Simulation summary

Calculations on a neutral B interstitial (B$_{\mathrm{i}}$) in Sb$_{3}$Te$_{2}$S (#164) (48-atom cell, chemical potentials of the pure elements) with rVV10 (remark: doubtful) yield a formation energy of 2.37 eV.
With r2SCAN, we obtain for a neutral Si vacancy (V$_{\mathrm{Si}}$) (site 6 of 6) in SnSi$_{3}$C (#160) (40-atom cell, chemical potentials of the pure elements) a formation energy of -0.63 eV.
Calculations on a neutral Se vacancy (3-fold site) in YVOSe2 (C2/m) (30-atom cell, from the pure elements) with r2SCAN yield a formation energy of 3.39 eV.
With SCAN, we obtain for a neutral As antisite on the Sb site (As$_{\mathrm{Sb}}$) (site 2 of 2) in Ga$_{7}$P$_{4}$AsSb$_{2}$ (#8) (28-atom cell, chemical potentials of the pure elements) (remark: doubtful: it includes the strain energy of another functional's geometry) a formation energy of -0.60 eV.
Calculations on a neutral Cu vacancy (V$_{\mathrm{Cu}}$) in AgCu$_{2}$Al$_{4}$ (#166) (28-atom cell, chemical potentials of the pure elements) with LDA (remark: doubtful: it includes the strain energy of another functional's geometry) yield a formation energy of 0.98 eV.
Calculations on a neutral La antisite on the Y site (La$_{\mathrm{Y}}$) (site 1 of 2) in LaY$_{3}$As$_{4}$ (#65) (32-atom cell, chemical potentials of the pure elements) with PET-OMAD-S (machine-learned potential) yield a formation energy of 0.68 eV.
With PBEsol, we obtain for a neutral As vacancy (V$_{\mathrm{As}}$) (site 2 of 3) in In$_{4}$Ga$_{4}$As$_{3}$Sb$_{5}$ (#25) (32-atom cell, chemical potentials of the pure elements) a formation energy of 2.32 eV.
With HSE06, we obtain for a neutral Ca vacancy (V$_{\mathrm{Ca}}$) in CaLaAgSe$_{3}$ (#11) (24-atom cell, chemical potentials of the pure elements) (remark: doubtful: it includes the strain energy of another functional's geometry) a formation energy of 6.28 eV.
Calculations on a neutral Ta vacancy in NaSrTa2O6 (Cmmm) (30-atom cell, from the pure elements) with r2SCAN yield a formation energy of 9.33 eV.
Calculations on a neutral Zr antisite on the La site (Zr$_{\mathrm{La}}$) in LaZrGe (#129) (24-atom cell, chemical potentials of the pure elements) with r²SCAN+SOC (remark: doubtful: it includes the strain energy of another functional's geometry) yield a formation energy of 0.60 eV.
With r2SCAN, we obtain for a neutral Se vacancy (Vac$_{\mathrm{Se}}$) in a sheet of HfVS$_{2}$Se$_{2}$ (36-atom cell, chemical potentials of the pure elements) a formation energy of 0.24 eV.
Calculations on a neutral Sr vacancy (V$_{\mathrm{Sr}}$) in SrAuBi (#194) (24-atom cell, chemical potentials of the pure elements) with TPSS (remark: doubtful: it includes the strain energy of another functional's geometry) yield a formation energy of 3.19 eV.
With GAM, we obtain for a neutral Ca vacancy (V$_{\mathrm{Ca}}$) in Ca$_{2}$BiTaO$_{6}$ (#148) (30-atom cell, chemical potentials of the pure elements) (remark: doubtful: it includes the strain energy of another functional's geometry) a formation energy of 5.94 eV.
Calculations on a neutral Sb vacancy (V$_{\mathrm{Sb}}$) (site 4 of 5) in Ga$_{5}$AlAsSb$_{5}$ (#156) (36-atom cell, chemical potentials of the pure elements) with vdW-DF3-opt1 (remark: doubtful) yield a formation energy of 2.76 eV.
With r²SCAN+SOC, we obtain for a neutral S vacancy (site 2 of 4) in a sheet of Sn2PtS4Se2 (27-atom cell, from the pure elements) (remark: doubtful: it includes the strain energy of another functional's geometry) a formation energy of 2.21 eV.
With PBEsol, we obtain for a neutral Li vacancy (V$_{\mathrm{Li}}$) (site 2 of 2) in Li$_{2}$MgGeTe$_{4}$ (#82) (32-atom cell, chemical potentials of the pure elements) a formation energy of 2.54 eV.
With r²SCAN+D3(BJ), we obtain for neutral interstitial Sc (Sc$_{\mathrm{i}}$) in Sc$_{2}$TiGa$_{9}$ (#123) (24-atom cell, chemical potentials of the pure elements) a formation energy of 2.89 eV.
Calculations on a neutral Cr antisite on the Ta site (Cr$_{\mathrm{Ta}}$) (site 1 of 3) in Ta$_{2}$CrC$_{3}$ (#164) (48-atom cell, chemical potentials of the pure elements) with OFR2 (remark: doubtful: it includes the strain energy of another functional's geometry) yield a formation energy of 1.81 eV.
Calculations on a neutral S antisite on the Hg site (S$_{\mathrm{Hg}}$) in mercury sulfide (#136) (in the mercury-rich limit, using a cell of 32 atoms) with PBEsol yield a formation energy of 2.41 eV.
With PBEsol, we obtain for a neutral Pd vacancy (V$_{\mathrm{Pd}}$) (site 4 of 4) in Pd$_{9}$AuSn$_{2}$ (#123) (24-atom cell, chemical potentials of the pure elements) a formation energy of 1.12 eV.
Calculations on a neutral Au antisite on the Ag site (Au$_{\mathrm{Ag}}$) (site 2 of 2) in PdAu$_{12}$Ag$_{3}$ (#123) (32-atom cell, chemical potentials of the pure elements) with HSE06 (remark: doubtful: it includes the strain energy of another functional's geometry) yield a formation energy of 0.17 eV.
Calculations on neutral interstitial Se (Se$_{\mathrm{i}}$) in Mg$_{3}$Cd$_{3}$S$_{2}$Se$_{4}$ (#156) (36-atom cell, chemical potentials of the pure elements) with LDA (remark: doubtful: it includes the strain energy of another functional's geometry) yield a formation energy of 1.08 eV.
With r2SCAN, we obtain for a neutral N antisite on the P site (N$_{\mathrm{P}}$) in In$_{2}$Al$_{2}$N$_{3}$P (#6) (32-atom cell, chemical potentials of the pure elements) a formation energy of -2.10 eV.
With HSE06, we obtain for a neutral Zr vacancy (V$_{\mathrm{Zr}}$) in HfZrN$_{2}$ (#187) (48-atom cell, chemical potentials of the pure elements) (remark: doubtful: it includes the strain energy of another functional's geometry) a formation energy of 4.25 eV.
With HSE06, we obtain for a neutral Sn vacancy (V$_{\mathrm{Sn}}$) in Cu$_{2}$ZnSnO$_{4}$ (#12) (32-atom cell, chemical potentials of the pure elements) (remark: doubtful: it includes the strain energy of another functional's geometry) a formation energy of 7.74 eV.
With SCAN, we obtain for a neutral Ga vacancy (V$_{\mathrm{Ga}}$) in ZrNi$_{4}$Ga (#216) (24-atom cell, chemical potentials of the pure elements) (remark: doubtful: it includes the strain energy of another functional's geometry) a formation energy of 1.93 eV.
Calculations on a neutral Ga vacancy (V$_{\mathrm{Ga}}$) (site 1 of 3) in Ga$_{3}$AlP$_{2}$Sb$_{2}$ (#6) (32-atom cell, chemical potentials of the pure elements) with LDA (remark: doubtful: it includes the strain energy of another functional's geometry) yield a formation energy of 2.17 eV.
With MACE-MPA-0 (machine-learned potential), we obtain for a neutral Ti antisite on the Nb site (Ti$_{\mathrm{Nb}}$) (next to 1 C and 5 N) in Ti$_{3}$Nb$_{2}$CN$_{4}$ (#107) (50-atom cell, chemical potentials of the pure elements) a formation energy of -1.81 eV.
Calculations on a neutral vanadium antisite on the Si site in V$_{6}$SiC$_{3}$ (#11) (40-atom cell, chemical potentials of the pure elements) with HSE06 (remark: doubtful: it includes the strain energy of another functional's geometry) yield a formation energy of 2.18 eV.
With rVV10, we obtain for a neutral In vacancy (V$_{\mathrm{In}}$) (site 2 of 5) in In$_{5}$GaSe$_{6}$ (#156) (36-atom cell, chemical potentials of the pure elements) (remark: doubtful) a formation energy of 2.39 eV.
Calculations on a neutral Ti vacancy (V$_{\mathrm{Ti}}$) (site 2 of 3) in rubidium hexatitanate (#12) (42-atom cell, chemical potentials of the pure elements) with LDA (remark: doubtful: it includes the strain energy of another functional's geometry) yield a formation energy of 15.62 eV.
Calculations on a neutral Li vacancy (site 4 of 6) in Li3TaO4 (P2/c) (48-atom cell, from the pure elements) with r2SCAN yield a formation energy of 5.17 eV.